DFT results

r²SCAN+rVV10 predicts that I4/mmm Sr4P2O(101) on Pnma SnSe(100) has a work of separation of 0.896 J/m^2, a minimum interfacial distance of 2.61 Å and a dipole potential step across the interface of -2.03 eV.